Relaxed structures from a DFT study of N on O's site near the interface of Al2O3 on GaN(0001)

They can include metastable forms and reference structures, such as a clean host or a free molecule. Learned potentials proposed many of the starting structures, and made any amorphous part.

A periodic cell (Al104Ga150H8N151O157, charge +3, net moment 2 μB), relaxed in HSE06:
570
Lattice="11.037 11.47 0 -11.92 11.47 0 -0.3313 -0.3754 23.6772" pbc="T T T"
N 2.991 12.361 0.009
N 5.149 14.71 0.01
N 0.345 21.552 0.021
N 2.545 3.991 0.091
N -0.514 4.769 0.098
N -3.615 5.491 0.076
N -4.495 8.552 0.144
N 0.816 10.113 0.131
N -3.168 13.928 0.131
N 8.296 13.921 0.127
N 2.087 15.487 0.085
N -0.966 16.261 0.14
N -4.058 16.968 0.051
N 0.337 1.68 0.194
N 4.743 6.26 0.174
N 6.942 8.552 0.154
N -7.567 9.361 0.183
N 3.881 9.359 0.18
N -5.369 11.637 0.222
N 6.091 11.64 0.245
N -0.096 13.166 0.214
N 4.303 17.749 0.204
N 1.682 7.059 0.269
N -1.413 7.835 0.3
N -2.3 10.888 0.295
N 9.145 10.886 0.281
N 1.237 18.539 0.257
N -1.89 19.308 0.296
Ga -8.937 10.622 0.725
Ga -6.758 12.944 0.667
Ga 4.727 12.956 0.702
Ga -9.762 13.651 0.704
Ga 1.725 13.681 0.715
Ga -4.56 15.21 0.686
Ga 6.914 15.195 0.704
Ga -0.998 3.002 0.769
Ga 1.228 5.229 0.796
Ga -1.876 5.994 0.796
Ga -4.924 6.759 0.787
Ga 3.48 7.565 0.829
Ga -5.803 9.824 0.814
Ga 5.654 9.825 0.823
Ga 2.572 10.64 0.798
Ga -0.507 11.361 0.848
Ga -3.615 12.197 0.848
Ga -1.437 14.489 0.785
Ga -7.6 15.934 0.761
Ga 3.87 15.946 0.767
Ga 0.785 16.723 0.806
Ga -2.347 17.481 0.81
Ga -5.37 18.218 0.776
Ga 3.028 19.053 0.831
Ga -0.111 19.829 0.827
Ga -0.96 22.801 0.788
Ga 0.354 8.354 0.868
Ga -2.781 9.08 0.888
Ga 8.668 9.085 0.886
Ga 7.855 12.195 0.863
N 2.11 2.199 2.673
N -0.978 2.972 2.724
N 4.308 4.488 2.719
N 1.229 5.26 2.744
N -4.945 6.79 2.739
N 6.525 6.788 2.735
N -8.944 10.624 2.691
N 2.552 10.627 2.746
N 10.947 11.375 2.733
N -6.738 12.912 2.655
N 4.748 12.916 2.683
N 1.676 13.68 2.681
N -1.417 14.45 2.729
N -4.527 15.202 2.677
N 6.958 15.2 2.692
N 3.867 15.964 2.724
N 0.784 16.739 2.744
N -1.858 6.015 2.751
N 3.437 7.562 2.767
N 0.359 8.331 2.796
N -2.749 9.09 2.812
N 8.712 9.095 2.808
N -5.829 9.855 2.751
N 5.642 9.855 2.762
N -0.52 11.383 2.774
N -3.631 12.163 2.772
N 7.843 12.163 2.788
N -2.314 17.491 2.755
N 2.99 19.038 2.762
N -0.097 19.805 2.762
Ga -5.415 11.657 3.35
Ga -8.491 12.403 3.331
Ga -6.281 14.682 3.331
Ga 5.199 14.69 3.34
Ga 0.351 1.693 3.355
Ga 2.55 3.97 3.356
Ga -0.533 4.744 3.384
Ga -3.632 5.501 3.356
Ga 4.764 6.268 3.362
Ga 1.678 7.035 3.401
Ga -1.418 7.799 3.394
Ga -4.524 8.572 3.396
Ga 6.95 8.569 3.407
Ga -7.615 9.364 3.355
Ga 3.877 9.352 3.385
Ga 0.803 10.114 3.415
Ga -2.303 10.888 3.392
Ga 9.176 10.884 3.397
Ga 6.066 11.652 3.374
Ga 2.996 12.42 3.354
Ga -0.083 13.186 3.363
Ga -3.195 13.96 3.361
Ga 8.288 13.952 3.378
Ga 2.106 15.458 3.36
Ga -0.981 16.231 3.382
Ga -4.083 16.972 3.36
Ga 4.318 17.75 3.354
Ga 1.221 18.522 3.387
Ga -1.87 19.28 3.385
Ga 0.348 21.585 3.389
N 0.342 1.692 5.317
N 2.539 3.978 5.318
N -0.536 4.745 5.343
N -3.627 5.518 5.313
N 4.758 6.282 5.319
N -4.517 8.589 5.34
N -7.621 9.361 5.304
N 3.873 9.351 5.334
N -2.298 10.886 5.338
N 9.176 10.883 5.347
N -5.408 11.654 5.298
N 6.073 11.65 5.325
N -8.501 12.404 5.292
N 2.987 12.416 5.308
N -0.092 13.18 5.314
N -3.186 13.947 5.314
N 8.296 13.94 5.34
N -6.282 14.691 5.292
N 5.202 14.697 5.299
N 2.095 15.462 5.315
N -0.984 16.229 5.332
N -4.078 16.987 5.312
N 4.314 17.764 5.308
N 1.211 18.517 5.332
N -1.869 19.282 5.335
N 0.333 21.578 5.333
N 1.667 7.035 5.36
N -1.413 7.804 5.357
N 6.958 8.587 5.353
N 0.79 10.105 5.363
Ga 4.312 4.491 5.927
Ga -4.953 6.794 5.931
Ga 3.444 7.562 5.948
Ga -2.742 9.099 5.94
Ga -5.858 9.876 5.928
Ga -3.643 12.163 5.931
Ga -6.742 12.915 5.932
Ga 4.75 12.922 5.949
Ga -4.521 15.21 5.943
Ga 6.961 15.21 5.946
Ga 3.869 15.972 5.912
Ga 2.978 19.044 5.925
Ga 2.101 2.194 5.965
Ga -0.97 2.959 5.978
Ga 1.226 5.244 5.978
Ga -1.868 6.011 5.955
Ga 6.529 6.793 5.951
Ga 0.353 8.318 5.978
Ga 8.738 9.093 5.97
Ga 5.638 9.871 5.969
Ga -8.945 10.628 5.956
Ga 2.564 10.638 5.956
Ga -0.532 11.404 5.952
Ga 10.941 11.383 5.984
Ga 7.841 12.148 5.965
Ga 1.666 13.683 5.962
Ga -1.421 14.448 5.957
Ga 0.775 16.737 5.971
Ga -2.317 17.5 5.956
Ga -0.109 19.795 5.972
N -0.092 -0.097 7.942
N 2.09 2.194 7.93
N -4.074 3.751 7.903
N 4.304 4.5 7.879
N -1.872 6.01 7.928
N -4.945 6.812 7.885
N 6.536 6.811 7.9
N -8.072 7.58 7.872
N 3.439 7.57 7.907
N -2.727 9.104 7.902
N 8.75 9.096 7.923
N -5.866 9.886 7.874
N 5.627 9.888 7.923
N -8.963 10.626 7.905
N 2.561 10.645 7.906
N -0.518 11.404 7.907
N 7.835 12.143 7.926
N -3.637 12.153 7.882
N -6.753 12.912 7.881
N 4.737 12.929 7.899
N 1.661 13.681 7.922
N -1.418 14.441 7.915
N -4.52 15.209 7.895
N 3.867 15.98 7.857
N 0.764 16.733 7.94
N -2.326 17.496 7.907
N -0.114 19.787 7.924
N -0.962 2.959 7.951
N 1.215 5.242 7.961
N 0.358 8.314 7.979
Ga -6.74 6.305 8.439
Ga -2.752 2.458 8.517
Ga -3.649 5.529 8.54
Ga 4.776 6.282 8.49
Ga 1.713 7.011 8.526
Ga -1.445 7.791 8.492
Ga -4.532 8.626 8.453
Ga 6.972 8.614 8.513
Ga -7.634 9.364 8.511
Ga 3.866 9.363 8.541
Ga 0.812 10.147 8.508
Ga -2.29 10.913 8.499
Ga -5.411 11.669 8.519
Ga -3.191 13.933 8.519
Ga -6.29 14.686 8.495
Ga 5.183 14.71 8.497
Ga 2.12 15.467 8.519
Ga 1.213 18.531 8.543
Ga 0.346 1.658 8.614
Ga 2.568 3.959 8.552
Ga -0.562 4.742 8.589
Ga -10.704 10.082 8.597
Ga 9.181 10.88 8.576
Ga 6.056 11.681 8.574
Ga -8.504 12.389 8.562
Ga 2.989 12.422 8.57
Ga -0.099 13.183 8.57
Ga -1.025 16.233 8.56
Ga -4.081 16.991 8.551
Ga -1.87 19.262 8.571
N -2.761 2.479 10.45
N -6.743 6.33 10.359
N 4.778 6.289 10.419
N -4.512 8.677 10.389
N 6.971 8.66 10.448
N -2.245 10.918 10.449
N -6.292 14.68 10.43
N 5.179 14.737 10.433
N 2.589 3.959 10.521
N -3.673 5.563 10.547
N -1.425 7.786 10.522
N -7.642 9.369 10.451
N 3.838 9.37 10.492
N 0.826 10.102 10.498
N 9.188 10.894 10.534
N -5.41 11.701 10.466
N 6.007 11.736 10.546
N -8.521 12.376 10.518
N 2.952 12.419 10.533
N -3.18 13.926 10.459
N 2.15 15.47 10.481
N -1.054 16.228 10.537
N -4.112 16.982 10.518
N 1.222 18.502 10.521
N -1.876 19.225 10.523
N 0.337 1.626 10.61
N -0.598 4.757 10.608
N 1.71 7.004 10.569
N -10.697 10.016 10.561
N -0.102 13.164 10.557
Ga 0.376 8.303 10.768
Ga -2.746 9.165 10.923
Ga -4.103 3.725 11.039
Ga -5.038 6.89 10.968
Ga -8.04 7.587 11.042
Ga -5.879 9.932 11.04
Ga 3.919 16.046 11.041
Ga 0.765 16.699 10.99
Ga -1.023 2.897 11.107
Ga 1.238 5.194 11.107
Ga 6.518 6.854 11.054
Ga 3.517 7.575 11.101
Ga 8.757 9.105 11.089
Ga 5.628 9.915 11.062
Ga -0.498 11.368 11.146
Ga -3.638 12.157 11.142
Ga 7.822 12.162 11.146
Ga -6.764 12.934 11.129
Ga -1.459 14.431 11.127
Ga -4.537 15.171 11.052
Ga -7.536 15.984 11.055
Ga -1.939 6.041 11.205
Ga -8.96 10.598 11.195
Ga 2.565 10.646 11.206
Ga 4.663 13.035 11.208
Ga -9.801 13.645 11.189
Ga 1.667 13.717 11.153
Ga -0.128 19.705 11.228
Ga -12.005 11.255 11.294
Ga -2.393 17.493 11.264
O -5.117 7.473 12.725
H -3.515 12.036 12.681
H 7.866 12.245 12.689
O 6.603 7.327 12.829
O -2.595 9.111 12.827
O -6.225 10.058 12.846
O 0.66 16.501 12.826
O 1.218 4.855 12.922
O 3.948 7.434 12.884
O -7.751 7.499 12.866
O 5.344 9.928 12.884
O -4.596 14.732 12.862
O 6.862 14.857 12.877
O -7.076 16.081 12.908
O 4.38 16.328 12.858
O -2.863 20.41 12.912
O -1.13 2.812 13.035
O -0.235 10.902 12.993
O -7.031 13.135 12.97
O 4.199 13.593 12.982
O 1.379 13.915 12.985
O 1.847 2.29 13.052
O -8.961 10.819 13.067
O 2.584 10.876 13.096
O -1.519 14.491 13.067
O -2.871 17.582 13.133
O -0.241 19.3 13.122
O -0.724 22.135 13.088
O -2.494 6.389 13.27
Al -3.6 7.794 13.439
Al 0.472 3.359 13.746
N 0.382 7.528 13.673
Al -6.433 8.462 13.733
Al 5.171 14.879 13.746
Al -3.769 19.113 13.661
Al -2.796 2.729 13.83
Al 5.345 8.326 13.819
Al -1.285 9.798 13.773
Al -6.291 14.601 13.755
Al 0.096 15.047 13.769
Al 4.252 5.983 13.853
Al 4.171 10.752 13.948
Al -7.343 11.119 13.92
Al -3.176 14.386 13.891
Al 3.56 17.521 13.9
Al 0.404 17.86 13.919
Al -1.367 20.618 14.063
O -0.506 8.181 14.212
Al -10.362 11.011 14.28
Al 1.076 5.85 14.384
Al 1.24 11.35 14.383
Al 2.544 13.976 14.356
Al -9.09 13.76 14.56
O -0.406 4.797 14.661
Al -2.325 5.523 14.822
O 2.782 5.913 14.786
O -4.404 8.609 14.826
O 6.978 8.605 14.838
O 8.16 12.687 14.752
O -3.238 12.822 14.789
O 1.98 17.672 14.756
O -0.707 16.762 14.861
Al -2.549 17.21 14.912
O 5.191 6.822 15.047
O -6.432 6.953 14.991
O 4.242 9.316 14.988
O -7.247 9.532 14.952
O 5.031 11.881 14.971
O -7.74 14.843 15.021
O 3.693 15.281 14.967
O -6.293 11.935 15.099
O -0.062 12.383 15.145
O -2.293 19.094 15.095
O 0.453 0.689 15.182
O -2.636 3.856 15.165
O 9.431 10.207 15.212
O -2.053 10.344 15.238
O -8.768 12.114 15.196
O 2.594 12.389 15.204
O -5.213 14.444 15.24
O 6.119 14.383 15.238
O -2.921 15.501 15.185
O 0.236 20.978 15.215
Al 9.715 11.914 15.331
O 1.014 14.678 15.284
O 1.366 3.038 15.367
O 1.061 9.968 15.414
Al -1.763 12.114 15.476
O -4.036 5.849 15.632
Al 6.522 12.566 15.575
Al -4.844 12.679 15.659
O -4.343 17.423 15.693
Al 7.946 9.629 15.926
Al -4.997 7.295 16.038
Al -3.521 9.659 15.981
Al 6.53 7.321 16.149
Al -4.098 4.146 16.32
O 0.91 6.158 16.27
Al -4.432 15.713 16.291
Al -0.267 4.899 16.446
O -1.6 6.1 16.353
Al 2.613 6.384 16.485
O 7.192 11.045 16.546
Al -7.355 12.288 16.55
Al 4.005 12.318 16.477
Al 2.028 18.021 16.48
Al 0.626 1.891 16.635
Al -7.357 9.202 16.639
O -4.154 11.107 16.634
Al 0.284 13.597 16.614
Al 4.02 9.117 16.681
Al -7.536 15.32 16.741
Al 3.871 15.478 16.724
Al -0.537 16.694 16.658
O -1.159 1.453 16.753
O -8.797 8.242 16.83
O 0.319 18.218 16.818
O 2.536 8.109 16.912
Al 1.049 9.191 16.9
O -1.523 13.062 16.9
Al 0.496 20.368 16.872
O -3.408 8.216 16.976
O -2.15 17.348 17.004
Al -2.337 19.115 17.009
O 7.931 8.275 17.086
O 5.658 12.85 17.184
Al -1.891 7.483 17.33
O -6.073 8.074 17.313
O -5.704 12.941 17.272
O 3.386 13.882 17.266
O 5.279 8.012 17.358
O -0.669 8.77 17.4
O 3.885 10.729 17.442
O -8.093 13.758 17.362
O 5.472 15.948 17.417
O -5.981 15.962 17.368
O 2.765 16.73 17.413
O -0.076 3.547 17.528
O 3.286 5.112 17.466
O -7.404 10.751 17.509
O -0.26 15.186 17.497
O -1.21 20.391 17.451
O -2.851 3.911 17.755
O -3.396 15.343 17.785
Al -1.869 2.439 17.982
Al -4.744 11.842 18.146
Al 6.68 11.806 18.063
O 1.12 12.94 18.116
Al -2.393 13.98 18.078
O -10.516 12.832 18.154
O -9.946 9.792 18.442
O 1.468 9.868 18.542
O 8.037 12.668 18.68
Al -2.852 16.888 18.724
O -3.376 12.656 18.801
O -1.827 6.737 18.91
Al -6.373 7.682 19.039
Al -0.995 9.512 19.03
Al 2.858 13.82 18.953
Al -2.464 5.051 19.08
Al 5.026 7.669 19.087
Al -8.497 13.774 19.091
O -2.25 18.738 19.062
Al -1.693 20.746 19.149
O 5.857 10.785 19.241
Al -10.417 11.385 19.189
Al 1.164 11.541 19.225
Al -6.005 16.121 19.195
Al 5.385 16.075 19.246
O -2.675 10.01 19.283
O 8.624 10.133 19.342
O -5.487 10.757 19.299
O -0.576 11.185 19.293
Al 0.376 3.292 19.411
O 2.172 3.605 19.373
Al 2.942 5.255 19.382
O -6.826 6.018 19.405
O 4.642 5.995 19.44
O 1.626 6.551 19.367
O -7.7 8.802 19.425
O 3.668 8.787 19.425
Al -7.33 10.63 19.395
Al 4.048 10.636 19.363
Al -0.095 15.036 19.376
O 1.727 15.184 19.391
O -1.206 16.487 19.445
Al 2.481 16.834 19.401
O 1.21 18.129 19.44
O -1.108 22.452 19.35
O -0.948 2.131 19.486
O -1.341 13.781 19.506
Al 1.853 8.387 19.64
O -8.507 12.032 19.597
O 2.947 12.091 19.596
Al 1.512 19.927 19.648
O -0.748 4.748 19.676
Al 9.366 11.932 19.663
Al -1.986 12.104 19.741
O -7.044 14.743 19.699
O 4.344 14.719 19.709
O -4.38 16.693 19.72
O -4.031 5.054 19.842
Al -0.205 6.527 19.841
Al -4.249 9.634 19.845
O -4.931 8.064 19.912
O -0.004 8.338 19.907
Al 7.068 9.692 19.882
Al -0.652 18.173 19.864
O 6.447 8.105 19.951
O -0.327 19.982 20.114
O -10.322 11.161 21.117
O 1.13 11.234 21.184
O 3.031 5.112 21.302
O -7.466 10.609 21.332
O 3.916 10.6 21.316
O 0.101 15.146 21.311
O 2.594 16.653 21.32
O 0.577 3.459 21.358
O 1.93 8.649 21.449
O -2.548 12.108 21.436
O 8.824 12.086 21.396
O -5.16 13.544 21.36
O 6.27 13.566 21.376
O -9.418 8.643 21.463
O -8.472 13.731 21.516
O -2.523 3.836 21.59
O -0.666 6.291 21.578
O -4.108 9.701 21.607
O 7.203 9.76 21.645
O 2.955 13.76 21.592
Al -6.637 14.411 21.598
Al 4.779 14.409 21.613
O -2.955 15.335 21.597
O -6.111 16.244 21.558
O 5.313 16.234 21.615
O -1.161 17.798 21.584
O -3.409 6.885 21.725
O -6.61 7.641 21.743
O 4.775 7.636 21.74
Al -8.745 11.897 21.664
Al 2.725 11.945 21.733
Al -4.321 16.611 21.675
O -3.932 18.401 21.737
O -1.931 20.73 21.727
Al -3.917 5.089 21.772
O -1.327 9.282 21.775
Al 0.033 21.049 21.751
Al 2.263 3.595 21.888
Al -0.833 4.449 21.862
Al -4.803 8.045 21.884
Al 6.593 8.071 21.9
Al 0.506 9.691 21.924
Al -3.561 13.619 21.938
Al 7.884 13.583 21.922
Al 1.796 15.141 21.869
Al -1.314 16.003 21.943
Al 4.465 5.881 21.99
Al -7.796 8.99 22.008
Al 3.595 8.983 21.998
Al 4.022 17.385 22.031
Al 8.735 10.471 22.142
Al -1.798 7.519 22.157
Al -2.637 10.471 22.16
Al -2.325 19.005 22.152
H -0.007 1.3 22.852
H 1.331 6.714 22.929
H -5.671 11.241 22.88
H 5.8 11.24 22.904
H -0.452 12.764 22.873
H 0.91 18.191 22.916
N -8.824 11.977 23.638
N -6.65 14.33 23.656
